Task: estimate the RPBE ΔSCF on r²SCAN+rVV10 geometries result for a Cl atom (bonded to Zr, and to Ir of the surface; one of 2 alike) of intact adsorbed ZrCl4 on O-covered Ir(111) (0.25 ML, fcc sites, 2×2) (areal coverage of 0.98 per square nanometer) (remark: its lab check passed, but had no case like this).
Answer: Cl 2p3/2 core-level binding energy (CLBE, Fermi-level reference, aligned to one measured peak) 198.29 eV

Q: What does HSE06-D3(BJ)//r²SCAN+rVV10 give for the reaction SiH3CH3(g) → SiH2CH3* + H* (dissociative adsorption) at the two atoms of one dimer (bare Si and bare Si) on clean Si(001)-(2×1) with a subsurface Sb atom under the reaction site (surface supercell of 2.36 nm²) (remark: r2SCAN+rVV10 missed its lab check on barriers; its electronic state is in doubt)?
A: The surface reaction barrier from the adsorbed reactant, E_act is 0.38 eV, the energy of the transition state above the separated reactants is -0.36 eV and the energy barrier of the reverse step is 1.94 eV.

Q: What does rev-vdW-DF2 give for the surface reaction Al(C2H5)Cl_ads → Al(C2H5)_ads + Cl_ads on CoAl(110), Al/Co termination?
A: The Al–Cl distance in the transition state, breaking bond is 2.62 angstrom, the TS imaginary mode frequency with a frozen slab (absolute value) is 67 cm⁻¹, the transition-state net Bader charge of the adsorbate is 0.32 e and the ΔE_ZPE‡ for the forward reaction is 0.00 eV.

Task: estimate the r²SCAN+rVV10 result for a 4-layer MoSe2 slab in the AbA CaC AbA BaB configuration (bottom-up stacking notation, uppercase anions) (remark: not checked against measurements).
Answer: share of the CBM partial charge density in layer 1 from the bottom 13 %, share of the CBM partial charge density in layer 2 from the bottom 40 %, share of the CBM partial charge density in layer 3 from the bottom 33 % and share of the CBM partial charge density in layer 4 from the bottom 13 %

Task: estimate the transition-state theory on optB88-vdW//r²SCAN+rVV10 result for bis(ethylcyclopentadienyl)ruthenium adsorbed on a full inhibitor layer of acetic acid (bound by AcOH + OH* → C2H3O2* + H2O; 4.5 per nm²) on hydroxylated monoclinic ZrO2(-111), with 4.5 bridging OH per nm² (1.33 nm² cell) (remark: not checked against measurements; with estimated vibrations).
Answer: Arrhenius activation energy Ea,des for desorption of the intact molecule, T = 250 °C 1.03 eV, common logarithm of k_des in s⁻¹ for the molecularly adsorbed species leaving intact at 150 °C 6.0, common logarithm of k_des in s⁻¹ for the molecularly adsorbed species leaving intact at 250 °C 8.4 and common logarithm of k_des in s⁻¹ for the molecularly adsorbed species leaving intact at 350 °C 9.9

Task: estimate the a collision-limit estimate on r²SCAN-D4//PBE0-D3(BJ) result for the gas-phase reaction Ni(dmap)2 → Ni(dmap) + dmap (dmap: 1-dimethylamino-2-propoxo) (remark: not checked against measurements; a ground state's spin is unsure).
Answer: upper-bound log10 k(p→∞) at 200 °C, with k in s⁻¹ -25.0, upper-bound log10 k(p→∞) at 300 °C, with k in s⁻¹ -16.7 and upper-bound log10 k(p→∞) at 400 °C, with k in s⁻¹ -10.9

Q: What does ωB97X-D3(BJ) give for gaseous ZrCl2Br2 (name: dibromodichlorozirconium)?
A: The E_ZPE is 0.119 eV, the lowest vibrational frequency in the harmonic approximation is 68 cm⁻¹ and the largest harmonic wavenumber is 441 cm⁻¹.

Task: estimate the r²SCAN result for cubic rocksalt (B1) ZnO with 4.17% cadmium substitution on the cation sublattice (zero stress, one Zn46Cd2O48 special quasirandom structure (SQS)) (remark: the same calculation in r2SCAN+rVV10 missed its lab check).
Answer: ΔE vs. wurtzite (B4) 203.1 meV per formula unit

Q: What does r²SCAN on HSE06 geometries give for N on O's site next to Si on Hf's site in monoclinic HfO2 [P21/c] (charge +2, spin 1/2, on the O site with 3 Hf at a mean 2.08 Å, about C1 symmetry, nucleus: Si with 4 O at 1.71 to 1.78 Å and 1 N at 1.82 Å, part of the defect, 1.82 Å from the atom with the most spin) (remark: the isotropic part lacks core polarization)?
A: The A_iso(²⁹Si) is 26.4 MHz and the silicon-29 dipolar hyperfine coupling constant (A∥ − A_iso)/2 is -0.65 MHz.

Q: What does r²SCAN ΔSCF give for an O atom (neighbours Ga at 1.78 Å (which has 4 O), Ga at 1.79 Å (3 O); 2.83 Å from the defect) at interstitial H (charge -1; as H on metal; nearest metals Ga at 1.6 Å, Ga at 3.3 Å, Zn at 3.5 Å, Zn at 3.5 Å and Ga at 3.6 Å) in InGaZnO4 in a low-density amorphous state at 4.75 g/cm³ (remark: not checked against measurements; a learned potential made the glass; usually not the lowest form at this charge; includes a lasting rearrangement of the glass; without the cell's charged background, about 0.2 eV higher per unit of positive charge)?
A: The O 1s XPS binding energy shift vs. the mean over O atoms in the defect-free film is -1.21 eV.

Q: What does r²SCAN+rVV10 give for HF on α-cristobalite SiO2(101) with 2.4 trimethylsiloxy and 2.4 OH groups per nm² (undissociated, 0.61 molecules/nm²) (remark: not checked against measurements; one of several forms of this termination)?
A: The adsorption energy (negative if bound) is -0.68 eV.

Q: What does a collision-limit estimate on ωB97M(2)//PBE0-D3(BJ) give for the gas-phase reaction SnHBr3 → SnHBr2 + Br (remark: not checked against measurements)?
A: The upper-bound log10 k(p→∞) at 200 °C, with k in s⁻¹ is -17.0, the upper-bound log10 k(p→∞) at 300 °C, with k in s⁻¹ is -11.0 and the upper-bound log10 k(p→∞) at 400 °C, with k in s⁻¹ is -6.8.

Q: What does HSE06 give for a P–vacancy defect pair (P_C–V_Si) in 4H-carborundum [No. 186] (hexagonal (h) Si site and quasicubic (k) C site, spin moment 0 μB (q = -1) and 1 μB (q = -2), metastable at q = -2) (remark: the same atoms are lower as another defect; such values missed their lab check)?
A: The lattice relaxation energy in charge state -1, starting from the relaxed structure of charge state -2 is 0.53 eV, the Huang–Rhys factor S for relaxation in charge state -1 from the geometry of charge state -2 is 16, the 1D effective phonon energy ħΩ, charge -1, -1/-2 CCD is 30 meV, the lattice relaxation energy in charge state -2, starting from the relaxed structure of charge state -1 is 0.55 eV, the Huang–Rhys factor S for relaxation in charge state -2 from the geometry of charge state -1 is 15 and the 1D effective phonon energy ħΩ, charge -2, -1/-2 CCD is 32 meV.

Task: estimate the optB88-vdW//rev-vdW-DF2 result for *BHCl → *BCl + *H over Rh(111) (remark: the same calculation in rev-vdW-DF2 missed its lab check; the saddle is mainly another motion than the bond's breaking).
Answer: activation barrier relative to the adsorbed reactant 0.05 eV

Q: What does transition-state theory on ωB97M-V//r²SCAN+rVV10 give for the reaction H* + H* → H2(g) (recombinative desorption) at two neighbouring top atoms (B-H and Ga-H) on GaN(0001):H (75% H coverage of the top-layer atoms, lateral cell area 1.05 nm²) (remark: r2SCAN+rVV10 missed its lab check on barriers)?
A: The log10(k/s⁻¹) at 700 °C is 1.3, the log10(k/s⁻¹) at 900 °C is 3.4 and the log10(k/s⁻¹) at 1100 °C is 4.9.

Q: What does r²SCAN give for a self-supporting film (orientation (111), thickness 0.46 nm) of Mo3Al [No. 223] (7 atomic layers, Al-terminated on both sides, T = 300 K, transport along [1-21]) (remark: not checked against measurements)?
A: The Sharvin conductance per width GSh/W at a Fermi-level offset of -0.2 eV is 1.01 G₀/nm, the Sharvin conductance per width GSh/W at a Fermi-level offset of -0.1 eV is 2.17 G₀/nm, the Sharvin conductance per width GSh/W at a Fermi-level offset of +0.1 eV is 2.35 G₀/nm and the Sharvin conductance per width GSh/W at a Fermi-level offset of +0.2 eV is 2.15 G₀/nm.

Task: estimate the RPBE result for off-center N on Si's site in Hf2Si [I4/mcm] (remark: not checked against measurements).
Answer: formation energy relative to the most stable N site in the extreme Hf-rich limit, where a native defect has zero formation energy 0.00 eV, formation energy relative to the most stable N site in the extreme Si-rich limit, where a native defect has zero formation energy 3.76 eV and formation energy relative to the most stable N site, at the midpoint of the chemical potential range 1.74 eV

Task: estimate the rev-vdW-DF2 with spin-orbit coupling result for a heterobilayer with PtS2 on top of polar CuInP2S6 (√3×√3 overlayer rotated by 30° on a 1×1 polar layer strained to match it, the polar layer's out-of-plane polarization pointing away from PtS2, which sits on the face lacking Cu) (remark: not checked against measurements).
Answer: valence band offset (PtS2 VBM minus polar-layer VBM) 0.305 eV, valence band edge Ev of PtS2 referenced to the vacuum level beneath the polar layer -5.718 eV, conduction band discontinuity, Ec(PtS2) − Ec(polar layer) 0.291 eV and PtS2 CBM referenced to the vacuum level on the polar-layer side -4.174 eV

Task: estimate the LAK on r²SCAN geometries result for an In atom (bonded to 6 O; 3.07 Å from the defect) at interstitial H (charge +1; as a hydroxyl; nearest metals Ga at 2.4 Å, In at 2.6 Å, In at 2.9 Å, In at 2.9 Å and In at 3.1 Å) in amorphous phase of In-Ga-Zn-O with 3:2:1 cation stoichiometry (remark: such values missed their lab check, which had only other elements; a learned potential made the glass; includes a lasting rearrangement of the glass).
Answer: C_Q (e²qQ/h) of ¹¹⁵In 289 MHz

Task: estimate the r²SCAN with HSE06 band edges result for Si on O's site in tetragonal PbTiO3 [P4mm] (on the 1b site with 1 Ti neighbours at a mean 1.76 Å) (remark: a charge may not be stable; a further charge may be stable).
Answer: highest thermodynamically stable charge state 6 e and lowest thermodynamically stable charge state -2 e

Q: What does HSE06 give for a Sb–C defect pair (Sb_Si–C_i) in Si (elemental silicon) (charge 0, spin 1/2, about Cs symmetry, nucleus: Si with 3 Si at 2.35 to 2.37 Å and 1 Sb at 2.66 Å, 5.86 Å from the atom with the most spin) (remark: the isotropic part lacks core polarization)?
A: The A_iso(²⁹Si) is -93.7 MHz and the silicon-29 dipolar hyperfine coupling constant (A∥ − A_iso)/2 is -10.8 MHz.

Task: estimate the PBE0-D3(BJ)//ωB97X-D3(BJ) result for gaseous SiH3(OSiMe3) (name: (trimethylsiloxy)silane) (remark: not checked against measurements).
Answer: vertical IE 9.86 eV and adiabatic ionization potential 9.18 eV

Task: estimate the LDA result for zinc blende GaN with Zr on 12.5% of the cation sites and compensating vacancies on 4.17% of the cation sites (stress-free, one quasi-random Ga40Zr6N48 cell) (remark: not checked against measurements).
Answer: unit-cell edge length a 4.501 angstrom

Q: What does rev-vdW-DF2 give for CH3C(CH2)CCH adsorbed on Ru/Si-terminated CsCl-type RuSi(110) (remark: this method missed its lab check on binding energies)?
A: The adsorption free energy in the harmonic approximation at 200 °C and 10 Pa is -0.92 eV, the adsorption free energy in the harmonic approximation at 300 °C and 10 Pa is -0.60 eV and the adsorption free energy in the harmonic approximation at 400 °C and 10 Pa is -0.28 eV.